Simulation summary

With optB88-vdW, we obtain for PtTa (space group P4/nmm) (-3% (100) biaxial strain) an average volume per atom of 16.7 A^3/atom.
Calculations on Mn2B (space group I4/mcm) with SevenNet-0 (machine-learned potential) yield a ΔE_f of -0.44 eV per atom. Measurements on Mn2B (I4/mcm) find a formation enthalpy of -91.6 kJ/mol (tetragonal, 298 K).
Calculations on TiSi5Mo2Ru4 (space group I4/mmm) with DFT-r2SCAN yield a DOS within ~0.4 eV of E_F of 0.480 states/eV per atom.
Calculations on Bi2Sr3 (space group P-3m1) with HSE12s yield a calculated minimum direct energy gap of 0.637 eV.
Calculations on Zn3CdO4 (space group R3m) with DFT-PBEsol yield a C44 of 21.91 GPa, a VRH Poisson's ratio of 0.392, a polycrystalline longitudinal sound velocity of 5.297 km/s, a polycrystalline transverse sound velocity of 2.230 km/s and a Debye temperature from elastic constants of 321.6 K.
Calculations on AuBaBSe3 (space group C2/m) (at a pressure of 6 GPa) with MACE-MPA-0 (machine-learned potential) (remark: without LO-TO splitting) yield a maximum zone-center phonon frequency (no LO-TO splitting) of 721 cm-1.
Calculations on TlMoOCl4 (space group C2) (-1.5% (100) biaxial strain) with r2SCAN+rVV10 yield an average volume per atom of 23.2 A^3/atom.
With PET-MAD-S 1.6 (machine-learned potential), we obtain for Li2GeSe3 (space group Imm2) an average volume per atom of 23.7 A^3/atom.
With DFT-r2SCAN, we obtain for AlIn4Sb5 (space group Imm2) a directional harmonic mean hole mass ⟨1/m_h*⟩⁻¹ of 0.069 m_e.
With DFT-r2SCAN, we obtain for Zr2NaAsTe2 (space group R-3m) (remark: without LO-TO splitting) a maximum zone-center phonon frequency (no LO-TO splitting) of 247 cm-1.
With DFT-HSE06, we obtain for LuY3B4 (space group Cm) (+1.6% (001) biaxial strain) a calculated E_gap of 0.00 eV.
With DFT-r2SCAN, we obtain for Cs2MoCl5 (space group P4/mmm) (remark: not the ground state) a ΔE_f of -1.80 eV per atom.
With DFT-HSE06, we obtain for Sn2Ni2ScLa (space group P-3m1) (at a pressure of 1 GPa) a DOS within ~0.2 eV of E_F of 0.312 states/eV per atom.
Calculations on TaRbAs2 (space group I-42d) (using the KTaAs2 cell parameters) with DFT-HSE06 yield an average nearest-neighbor distance ⟨d_NN⟩ of 2.678 Å and a mean distance between the rubidium site and the 4 closest atoms of 3.439 Å.
With DFT-HSE06, we obtain for LaTeF (space group P-6m2) a calculated E_gap of 1.41 eV.
With DFT-r2SCAN, we obtain for Al4GaN3As2 (space group R3m) a crystallographic density D_x of 4.048 g/cc, an average nearest-neighbor distance ⟨d_NN⟩ of 2.082 Å, a lattice parameter along the a axis of 3.180 Å, a lattice parameter c of 51.94 Å and a mean distance between the nitrogen site and the 4 closest atoms of 1.923 Å.
With SevenNet-0 (machine-learned potential), we obtain for AlCdNiZr (space group P-6m2) a C44 of 30.81 GPa, a VRH Poisson's ratio of 0.392, a polycrystalline longitudinal sound velocity of 4.337 km/s, a polycrystalline transverse sound velocity of 1.828 km/s and a Debye temperature from elastic constants of 236.1 K.
With r2SCAN+SOC, we obtain for AlCaLa2 (space group P4/mmm) an average volume per atom of 34.8 A^3/atom.
With DFT-PBEsol, we obtain for PtPd4La (space group Cmmm) a polycrystalline longitudinal sound velocity of 4.548 km/s, a polycrystalline transverse sound velocity of 2.285 km/s and a Debye temperature from elastic constants of 291.2 K.
Calculations on BiCa4TeSBr (space group I-4m2) with DFT (LDA) (remark: doubtful) yield an electron effective mass of 0.39 m_e.
Calculations on RhKTe2 (space group P-3m1) with DFT-PBEsol (remark: doubtful) yield a static dielectric constant κ of 17.1.
With PET-OMat-S (machine-learned potential), we obtain for B20 MnSi (space group P2_13) (+0.75% (001) biaxial strain) a lowest optical phonon frequency at Γ (imaginary shown as negative) of 194.1 cm-1.
Calculations on FeGaLa2O6 (space group R-3) with PET-OMat-S (machine-learned potential) (remark: not the ground state; without LO-TO splitting) yield a maximum zone-center phonon frequency (no LO-TO splitting) of 655 cm-1.
Calculations on ScIn2YO6 (space group P1) (using the La2YScO6 cell parameters) with DFT-r2SCAN (remark: without LO-TO splitting) yield a maximum zone-center phonon frequency (no LO-TO splitting) of 527 cm-1.
With DFT-HSE06, we obtain for GaCuMgSe3 (space group Cm) a calculated E_gap of 1.35 eV.
Calculations on MoW2Nb2C5 (space group P3m1) with PET-OMat-S (machine-learned potential) yield a C44 of 150.4 GPa, a VRH Poisson's ratio of 0.261, a polycrystalline longitudinal sound velocity of 7.266 km/s, a polycrystalline transverse sound velocity of 4.135 km/s and a Debye temperature from elastic constants of 615.6 K.
Calculations on H (space group Pa-3) (at a pressure of 3 GPa) with HSE06+D3 (remark: doubtful: two programs disagree under rVV10) yield a lattice parameter along the a axis of 3.788 Å and a relative volume change of -35.95 %.
Calculations on AgMgRbTe2 (space group I-4m2) with DD-r2SCANH yield a calculated E_gap of 2.98 eV.
Calculations on ReTiMo2Te8 (space group Pmm2) with rVV10 yield an average volume per atom of 26.8 A^3/atom.
With DFT (LDA), we obtain for Ge3SeTe2 (space group P3m1) (-1.2% (0001) biaxial strain) a strain-induced change in total energy of 2.533 meV/atom and a direction-averaged in-plane stress σ_ip (positive for tension) of -1.403 GPa.
Calculations on Zn2SeTe (space group R3m) with r2SCAN+rVV10 yield an average volume per atom of 29.6 A^3/atom.
With EAM (force field), we obtain for L12 Co3Ta (+1.5% (001) biaxial strain) a strain-induced change in total energy of 3.716 meV/atom and a direction-averaged in-plane stress σ_ip (positive for tension) of 3.110 GPa.